Calculated properties

NiBiAs (space group P2_1/c, No. 14)
functional: r2SCAN meta-GGA
abs(CQ) for Bi: 185 MHz
Bi NQR frequency ν_NQR (highest line): 30.5 MHz
EFG Vzz (As): -9.62 ×10²¹ V/m²
EFG asymmetry (As): 0.18
abs(CQ) for As: 72.4 MHz
As NQR frequency ν_NQR (highest line): 36.4 MHz

Ti6ZnIn (space group Pm-3, No. 200)
functional: r2SCAN meta-GGA
abs(CQ) for Zn: 0.584 MHz
Zn NQR frequency ν_NQR (highest line): 0.159 MHz
EFG Vzz (In): 0.06 ×10²¹ V/m²
EFG asymmetry (In): 0.38
abs(CQ) for In: 1.09 MHz
In NQR frequency ν_NQR (highest line): 0.180 MHz

BaCa2Al9 (space group R-3m, No. 166)
functional: r2SCAN meta-GGA
abs(CQ) for Ca: 0.377 MHz
Ca NQR frequency ν_NQR (highest line): 0.081 MHz

Hf2ZrAgN (space group P4/mmm, No. 123)
functional: r2SCAN meta-GGA
abs(CQ) for N: 0.047 MHz
N NQR frequency ν_NQR (highest line): 0.035 MHz

HfTa2Nb2 (space group R-3m, No. 166)
functional: r2SCAN meta-GGA
abs(CQ) for Ta: 466 MHz
Ta NQR frequency ν_NQR (highest line): 99.9 MHz
EFG Vzz (Nb): 1.51 ×10²¹ V/m²
EFG asymmetry (Nb): 0.00
abs(CQ) for Nb: 11.7 MHz
Nb NQR frequency ν_NQR (highest line): 1.94 MHz

Mn(SO4)2 (space group C2/m, No. 12)
functional: r2SCAN+U+rVV10
abs(CQ) for S: 8.66 MHz
S NQR frequency ν_NQR (highest line): 4.33 MHz

YAtCl2 (space group C2/m)
functional: r2SCAN+rVV10
abs(CQ) for Cl: 7.94 MHz
Cl NQR frequency ν_NQR (highest line): 4.17 MHz

CsCuThSe3 (space group Cmcm, No. 63)
functional: r2SCAN+rVV10
abs(CQ) for Cu: 1.82 MHz
Cu NQR frequency ν_NQR (highest line): 0.927 MHz
EFG Vzz (Th): 7.93 ×10²¹ V/m²
EFG asymmetry (Th): 0.99
abs(CQ) for Th: 596 MHz
Th NQR frequency ν_NQR (highest line): 158 MHz